{"compound": "Ga2SeTe (GaSe structure) bilayer, AbbA BccB, layers ordered Se-Ga-Ga-Te then Te-Ga-Ga-Se going up", "system": "sites lettered from the bottom, anions in capitals", "method": "rev-vdW-DF2 with spin-orbit coupling", "remark": "not checked against measurements", "⟨φ⟩_top − ⟨φ⟩_bottom (layer averages of the electrostatic potential at the atoms) [mV]": -38.9}